{"compound": "hexagonal titanium ditelluride", "space_group": "P6_3mc", "method": "PBEsol+DMFT", "largest persistent d-electron local moment in the paramagnet [Bohr magnetons]": 0.108, "largest unscreened (instantaneous) d-shell local moment [Bohr magnetons]": 1.538, "quasi-particle mass in units of the bare band mass": 1.158}
{"compound": "orthorhombic LaScO2Se", "space_group": "Cmcm", "method": "MACE-MPA-0 (machine-learned potential)", "mean atomic volume [Å³ per atom]": 18.3}
{"compound": "monoclinic AlGaO3", "space_group": "C2/c", "method": "HSE06+BSE", "589 nm refractive index with excitonic contributions included": 1.896}
{"compound": "tetragonal TaPd", "space_group": "P4/nmm", "system": "ε_[100] = +1%, uniaxial", "method": "LDA", "DOS within ~0.2 eV of EF [states/eV per atom]": 0.572, "Fermi velocity averaged over the Fermi surface [10⁵ m/s]": 4.420, "strain energy per atom [meV/atom]": 0.558, "uniaxial stress σ (positive in tension) [GPa]": 0.913}